Calculated properties

According to GGA-PBEsol, a (11-20)-oriented film of Ni2PdPt (~8 Å thick, outermost Pd replaced by Fe) has a density of states within about 0.2 eV of the Fermi level of 1.362 states/eV per atom, a spin polarisation near the Fermi level of -67.18 % and a largest spin moment on one atom of 3.229 μB.
According to GGA-PBEsol, the (11-20) FeVSb surface (No. 194) (8.7 Å thick film) (remark: doubtful) has a density of states within about 0.2 eV of the Fermi level of 1.035 states/eV per atom, a spin polarisation near the Fermi level of 14.51 % and a largest spin moment on one atom of 2.050 μB.
At the r²SCAN level, Zr2Nb2Fe4AsP3 (Pm) shows a density of 7.795 g/cm³, a mean distance to the nearest neighbour of 2.390 Å, a lattice constant a of 6.260 Å, a lattice constant b of 3.688 Å, a lattice constant c of 7.007 Å and a β of the conventional cell of 90.31 °.
According to HSE, KTlS (P21/m) has a lattice constant a of 6.177 Å, a lattice constant b of 4.569 Å and a lattice constant c of 7.558 Å.